crystal & space group & system & theory & remark & result \\
\hline
thermal ALD of Mo on Mo(111) from MoOCl4, then H2O & - & doses: 10 Pa for 2 s then 100 Pa for 10 s, with 5 s purges & a mean-field microkinetic model on rev-vdW-DF2 (worse than guessing on published processes) & this model missed its lab check; saturation is unsure, as dense layers rebuild the surface; no growth of Mo, with solid MoO2 favoured; that may be false, as this functional puts deposition too far uphill & net Mo growth per cycle (200 °C) 0.00 atoms/nm²; net Mo growth per cycle (300 °C) 0.00 atoms/nm²; net Mo growth per cycle (400 °C) 0.00 atoms/nm² \\
gas-phase ligand exchange Ru(C2H5)Cp(CO)2 + AlH(CH3)2 → RuHCp(CO)2 + Al(C2H5)(CH3)2 & - & - & r2SCAN-D4//ωB97X-D3(BJ) & not checked against measurements & activation enthalpy at 298 K (from separated reactants, singlet path) 98.7 kJ/mol \\
amorphous In-Ga oxide (In:Ga = 1:1) & - & In atom (bonded to 5 O; 3.10 Å from the defect) at an O vacancy holding one H (charge -1; as H on metal; the missing O was bonded to 1 In and 2 Ga; nearest metals Ga at 1.9 Å, Ga at 2.1 Å, In at 2.2 Å, In at 3.5 Å and Ga at 3.7 Å) & r2SCAN & not checked against measurements; a learned potential made the glass; metals trap two of the electrons, and in HSE06 such forms are almost never as stable as charge +1; without the cell's charged background, about 0.2 eV higher per unit of positive charge; with the core hole its sign may differ & initial-state In 1s binding-energy shift (relative to its element's mean in the defect-free film) 0.37 eV; initial-state In 1s binding-energy shift (relative to the same atom without the defect) -0.07 eV \\
reduced-density amorphous InGaZnO$_4$ (ρ = 5.24 g cm⁻³) & - & metal with a share of the trapped electrons at interstitial H (charge -1; with two electrons trapped on metals) & HSE06 ΔSCF on r2SCAN geometries & not checked against measurements; a learned potential made the glass; without the cell's charged background, about 0.2 eV higher per unit of positive charge; most sites include a lasting rearrangement of the glass; most sites are probably less stable than at charge +1 & core-level Ga 2p binding-energy shift (relative to its element's mean in the defect-free film, mean over 10 sites where that is Ga) -0.39 eV; core-level Ga 2p binding-energy shift (relative to its element's mean in the defect-free film, lowest of 10 sites where that is Ga) -0.77 eV; core-level Ga 2p binding-energy shift (relative to its element's mean in the defect-free film, highest of 10 sites where that is Ga) -0.16 eV \\
alpha-Ge & - & K$_{\mathrm{Ge}}$, Δμ$_i$ = 0 for all elements, relative to the elemental phases & r2SCAN with HSE06 band edges & an unsure finite-size correction; not converged with the cell's size; not checked against measurements & formation energy with Fermi level in mid gap 3.50 eV; most stable charge with Fermi level in mid gap -1 e \\
c-Si & - & Ge$_{\mathrm{Si}}$-V$_{\mathrm{Si}}$, charge +1, spin 1/2, about Cs symmetry, nucleus: Si with 4 Si at 2.36 Å, 5.92 Å from the atom with the most spin, mean of 2 alike & HSE06 & sensitive to the k-mesh; the isotropic part lacks core polarization & isotropic ²⁹Si hyperfine coupling a -11.1 MHz; axial ²⁹Si hyperfine coupling b (A∥ = a + 2b) -1.85 MHz \\
bare Ta(110) & - & ordered monolayer of the thiol C10H5F17S (R-SH → RS* + ½ H2, R = 1H,1H,2H,2H-perfluorodecyl), 3.72 molecules per nm², 2 per cell & rev-vdW-DF2 & not checked against measurements & reaction energy per molecule (from the uncoated surface and the gas, negative if favourable) -3.47 eV; reaction energy per area (from the uncoated surface and the gas, negative if favourable) -12.9 eV/nm²; work function of the uncoated surface 5.06 eV \\
cubic InP & F$\bar{4}$3m, #216 & Fe_In at the ISF on the (111) plane, q = 0, with respect to the same defect in the bulk & PBEsol on rescaled r2SCAN geometries (VASP) & not checked against measurements & site energy (0.4 Å from the fault's middle towards the cation face, in hexagonal stacking) 0.002 eV; site energy (3.0 Å from the fault's middle towards the anion face, in hexagonal stacking) -0.006 eV \\
the gas-phase reaction AlH3(NHMe2) → AlH3 + HNMe2 & - & - & PBE0-D3(BJ) & - & Al-N distance to the leaving ligand in the reactant 2.043 Å; total Wiberg-Mayer bond order to the leaving ligand 0.42; relaxed force constant of the bond that breaks 122 N/m; Bader charge on the leaving ligand in the reactant 0.01 e; electronic dissociation energy to unrelaxed fragments 167 kJ/mol \\
gaseous SiCl3(NHtBu) & - & name: (tert-butylamino)trichlorosilane & ωB97M-V without VV10//ωB97X-D3(BJ) & - & dipole moment 2.87 D \\
B2 NiAl & Pm$\bar{3}$m, #221 & Rh$_{\mathrm{Al}}$ & r2SCAN & not checked against measurements & isotropic principal value of the elastic dipole (positive if it expands the crystal) 1.4 eV \\
fluorinated ($\bar{1}$11) surface of monoclinic HfO$_2$ with 18.3 F atoms per nm² & - & ligand transfer F* + SiCl4 → Cl* + SiFCl3, which hands Cl to a top Hf atom (originally bonded to 5 F and 3 O; already with 1 Cl in place of as many F), surface area of 1.31 nm² per cell & r2SCAN+rVV10 & the starting surface has a lower form; the surface is metastable, as it has a lower form & Cl-Hf distance at the transition state (a bond that the reaction forms) 2.71 Å; Si-F distance at the transition state (a bond that the reaction forms) 1.84 Å; Si-Cl distance at the transition state (a bond that the reaction breaks) 2.26 Å; F-Hf distance at the transition state (a bond that the reaction breaks) 2.06 Å; lower bound on the transition state's imaginary frequency 24 cm-1 \\
A-La$_2$O$_3$ & - & H$_{\mathrm{i}}$-H$_{\mathrm{i}}$, charge -1, spin 1/2, about C2 symmetry, nucleus: H with 6 O at 2.55 to 2.56 Å and 6 La at 2.63 to 2.66 Å, part of the defect, 3.96 Å from the atom with the most spin & HSE06 & this charge is never the stable one & principal ¹H hyperfine value (smallest in size) -0.21 MHz; principal ¹H hyperfine value (middle in size) 0.52 MHz; principal ¹H hyperfine value (largest in size) 3.40 MHz \\
gas-phase ion-pair formation e⁻ + MoO2Cl(OMe) → MoO2(OMe)⁺ + Cl⁻ + e⁻ & - & - & r2SCAN-D4//ωB97X-D3(BJ) & not checked against measurements & thermochemical threshold energy at 0 K 9.36 eV \\
borosilicate glass with a 4:15 molar ratio of boron to silicon (model composition Si$_{30}$B$_8$O$_{72}$) & - & reaction B-O + H2O → B-OH + H-O of one molecule with one B-O bond, search over bonds of this kind, lowest result & PBE0-D3(BJ) on r2SCAN+rVV10 geometries & barely checked against measurements; the glass is a bond-switching model; probably about 0.2 eV too low, to judge by coupled cluster on molecules & transition-state energy (relative to the free gas and the empty glass) 0.35 eV \\
α-Al$_2$O$_3$ & R$\bar{3}$c, #167 & Ga$_{\mathrm{i}}$, most stable configuration on the diffusion path & HSE06 & a rival form or path lies close; not checked against measurements & lowest principal value of the elastic dipole (positive if it expands the crystal) (charge +1, Fermi level at the valence band top) 28.2 eV; middle principal value of the elastic dipole (positive if it expands the crystal) (charge +1, Fermi level at the valence band top) 28.2 eV; highest principal value of the elastic dipole (positive if it expands the crystal) (charge +1, Fermi level at the valence band top) 50.9 eV \\